1. the aqueous cleavage of the Si-Ge bond of Si(GeH3)2(OH)-GeH3 (a cluster model of SiGe) by HF2⁻, 3 further explicit waters, etchant at 1 mol/L, associative path: PBE0-D3(BJ)/SMD//B3LYP-D4 (remark: this method missed its lab check; the change with temperature is unreliable; ωB97M-V's barriers for Ge and SiGe are far above those from measured etch rates) log10(k_Eyring/s⁻¹) per bond at 80 °C with 1 mol/L etchant 1.4
2. aqueous cleavage of the Si-C bond of Si(OH)3-CH2OH (a cluster model of a low-k film, as made or after a plasma) by F⁻, microsolvated by 3 extra waters, 1 mol/L etchant, associative route: PBE0-D3(BJ)/SMD//B3LYP-D4 (remark: this method missed its lab check; the change with temperature is unreliable) log10(k_Eyring/s⁻¹) per bond at 80 °C with 1 mol/L etchant -9.7
3. aqueous cleavage of the Si-N bond of Si(NHSiH3)2(OH)-NHSiH3 (a cluster model of silicon nitride) by water (helped by NH4⁺), microsolvated by 3 extra waters, 1 mol/L etchant, associative route: ωB97M-V/C-PCM//B3LYP-D4 (remark: this method missed its lab check; the change with temperature is unreliable; ωB97M-V's Si-N barriers are far below those from measured etch rates) log10(k_Eyring/s⁻¹) per bond at 80 °C with 1 mol/L etchant -2.0
4. acidic hydrolysis of SiH(SiH3)2–Cl (a cluster model for Si after halogen-based etching) at its Si–Cl bond by H3O⁺ in water, 3 extra explicit H2O, [etchant] = 1 M, direct route, no adduct: ωB97M-V/C-PCM//B3LYP-D4 (remark: this method missed its lab check; the change with temperature is unreliable; probably too high, as the hydronium must stay beside the bond) log10(k_Eyring/s⁻¹) per bond at 80 °C with 1 mol/L etchant -5.2, log10(k_Eyring/s⁻¹) per bond at 160 °C with 1 mol/L etchant -3.7
5. the aqueous cleavage of the Hf-O bond of Hf(OH)3-OAl(OH)2(H2O) (a cluster model of doped or mixed HfO2) by HF2⁻, 3 further explicit waters, etchant at 1 mol/L, a path on which the metal first binds the new group: PBE0-D3(BJ)/SMD//B3LYP-D4 (remark: this method missed its lab check; the change with temperature is unreliable; the metal has fewer neighbors than in many solids, so may react far more easily than its film; the metal may hold too few waters; ωB97M-V's barriers on metals are below measured ones; forms with a further bridge, which can be much lower, were left out) log10(k_Eyring/s⁻¹) per bond at 80 °C with 1 mol/L etchant 5.4
6. Ge-Ge bond oxidation by aqueous H2O2 in wet etching of germanium (modeled as a GeHF2-GeH3 cluster), 3 additional explicit water molecules, 1 M etchant, stepwise oxidation: ωB97M-V/C-PCM//B3LYP-D4 (remark: this method missed its lab check; the change with temperature is unreliable; ωB97M-V's barriers for Ge and SiGe are far above those from measured etch rates) log10(k_Eyring/s⁻¹) per bond at 80 °C with 1 mol/L etchant -5.4
7. F⁻-induced Si–N bond scission in Si(OH)2F-NHSiH3 (a cluster representing silicon nitride) in water, microsolvated by 3 extra waters, 1 mol/L etchant, associative route: LC-ωPBE-D3(BJ)/SMD//B3LYP-D4 (remark: this method missed its lab check; the change with temperature is unreliable; ωB97M-V's Si-N barriers are far below those from measured etch rates) log10(k_Eyring/s⁻¹) per bond at 80 °C with 1 mol/L etchant 1.9
8. oxidation of the Si–H bond in SiHF2-H by HO2⁻ in water, 3 additional explicit water molecules, 1 M etchant, stepwise oxidation: DLPNO-CCSD(T)/CBS//B3LYP-D4 plus ωB97M-V/SMD solvation (remark: this method missed its lab check; the change with temperature is unreliable) log10(k_Eyring/s⁻¹) per bond at 80 °C with 1 mol/L etchant 0.5
9. aqueous oxidation of the Ge-Ge bond of Ge(GeH3)(OH)2-GeH3 (a cluster model of germanium) by peracetic acid with HF, 3 extra explicit H2O, preassociated etchant at 1 mol/L, multistep oxidation: ωB97M-V/C-PCM//B3LYP-D4 (remark: this method missed its lab check; the change with temperature is unreliable; B3LYP-D4 and ωB97M-V disagree, so the saddle may be misplaced; probably too high, as this functional overestimates saddles with a long O-O bond; ωB97M-V's barriers for Ge and SiGe are far above those from measured etch rates) log10 of the Eyring rate constant per bond (s⁻¹) at 80 °C and 1 M preassociated etchant -2.6
10. cleavage of the Si-N bond in Si(OH)3-NHSiH3 (Si3N4 cluster model) by aqueous HF in the presence of H3PO4, associative mechanism, 3 additional explicit waters, preformed etchant complex at 1 mol/L: ωB97M-V/C-PCM//B3LYP-D4 (remark: this method missed its lab check; the change with temperature is unreliable; ωB97M-V's Si-N barriers are far below those from measured etch rates) log10 of the Eyring rate constant per bond (s⁻¹) at 80 °C and 1 M preassociated etchant 3.8, log10 of the Eyring rate constant per bond (s⁻¹) at 160 °C and 1 M preassociated etchant 3.5
11. HF attack on a Ga(OH)2(H2O)-PH2 cluster representing GaP with Ga–P bond rupture in aqueous medium, 6 additional explicit H₂O, etchant at 1 mol L⁻¹, path starting with binding of the new group at the metal center: LC-ωPBE-D3(BJ)/SMD//B3LYP-D4 (remark: this method missed its lab check; the change with temperature is unreliable; the metal has fewer neighbors than in many solids, so may react far more easily than its film; the metal may hold too few waters; ωB97M-V's barriers on metals are below measured ones) log10(k_Eyring/s⁻¹) per bond at 80 °C with 1 mol/L etchant 4.4
12. rupture of the Ge–H bond in GeH(GeH3)2-H (a cluster representing germanium) on reaction with OH⁻ in aqueous medium, 6 extra explicit H2O, [etchant] = 1 M, direct route, no adduct: ωB97M-V/C-PCM//B3LYP-D4 (remark: this method missed its lab check; the change with temperature is unreliable; ωB97M-V's barriers for Ge and SiGe are far above those from measured etch rates) log10(k_Eyring/s⁻¹) per bond at 80 °C with 1 mol/L etchant -7.2
13. Si-Si bond cleavage by aqueous HF2⁻ at SiH2-SiH2 in the SiH2(SiH2)3 ring cluster model of amorphous silicon, microsolvated by 3 extra waters, 1 mol/L etchant, associative route: r²SCAN-D4/SMD//B3LYP-D4 (remark: this method missed its lab check; the change with temperature is unreliable) log10(k_Eyring/s⁻¹) per bond at 80 °C with 1 mol/L etchant 2.9
14. aqueous cleavage of the Sn-O bond of Sn(OH)3-OIn(OH)2(H2O) (a cluster model of an oxide of In, Ga, Zn or Sn, such as IGZO or ITO) by H3PO4, 3 additional explicit H₂O, etchant at 1 mol L⁻¹, path starting with binding of the new group at the metal center: LC-ωPBE-D3(BJ)/SMD//B3LYP-D4 (remark: this method missed its lab check; the change with temperature is unreliable; the metal has fewer neighbors than in many solids, so may react far more easily than its film; the metal may hold too few waters; ωB97M-V's barriers on metals are below measured ones; forms with a further bridge, which can be much lower, were left out) log10(k_Eyring/s⁻¹) per bond at 80 °C with 1 mol/L etchant 2.3, log10(k_Eyring/s⁻¹) per bond at 160 °C with 1 mol/L etchant 4.2
15. the aqueous cleavage of the Si-O bond of Si(OH)3-OCH3 (a cluster model of deposited SiO2) by OH⁻, 3 further explicit waters, etchant at 1 mol/L, associative path: PBE0-D3(BJ)/SMD//B3LYP-D4 (remark: this method missed its lab check; the change with temperature is unreliable) log10(k_Eyring/s⁻¹) per bond at 80 °C with 1 mol/L etchant 4.9
16. reaction GeH(SiH3)2-H + F⁻ (Ge-H cleavage, aqueous, SiGe cluster model), 3 extra explicit H2O, [etchant] = 1 M, direct route, no adduct: LC-ωPBE-D3(BJ)/SMD//B3LYP-D4 (remark: this method missed its lab check; the change with temperature is unreliable; ωB97M-V's barriers for Ge and SiGe are far above those from measured etch rates) log10(k_Eyring/s⁻¹) per bond at 80 °C with 1 mol/L etchant -17.2